Simulation summary

Crystal & Case & Method & Remark & Result \\
\hline
the fourth intermediate in the aqueous cleavage of the Ge-O bond of GeCl3-OGeH3 (a cluster model of GeO2) by H2O2 (keeping its O-O bond) & 3 further explicit waters, etchant at 1 mol/L, associative path; at this point: adduct & B3LYP-D4/C-PCM & - & Ge-O bond distance (bond to the leaving group) 1.959 Å \\
amorphous InGaZnO_x (In/Ga/Zn molar ratio 5/1/3) & O atom (bonded to 3 In; 3.06 Å from the defect) at interstitial H (charge +1; as a hydroxyl; nearest metals In at 2.5 Å, In at 2.7 Å, Zn at 2.8 Å, In at 2.9 Å and In at 3.0 Å) & r²SCAN & such values missed their lab check; a learned potential made the glass & ¹⁷O quadrupole coupling constant (C_Q) 4.84 MHz; electric-field-gradient (EFG) asymmetry η 0.17 \\
gas-phase dissociation BF3(NCMe)⁻ → BF2(NCMe) + F⁻ & NCMe: acetonitrile & ωB97M-V//ωB97X-D3(BJ) & not checked against measurements & dissociation energy D_0 3.21 eV \\
amorphous In-Ga-Zn oxide (In:Ga:Zn = 1:3:6) & In atom (bonded to 5 O; 3.58 Å from the defect) at an O vacancy holding one H (charge +1; as H on metal; the missing O was bonded to 1 Ga and 2 Zn; nearest metals Ga at 1.8 Å, Zn at 1.9 Å, Zn at 2.3 Å, Zn at 2.6 Å and Ga at 3.3 Å) & r²SCAN & not checked against measurements; a learned potential made the glass; without the cell's charged background, about 0.2 eV higher per unit of positive charge; with the core hole its sign may differ & initial-state contribution to the In 1s binding energy shift from the average over In atoms in the defect-free film 0.28 eV; initial-state contribution to the In 1s binding energy shift, referenced to the same atom with no defect present 0.06 eV \\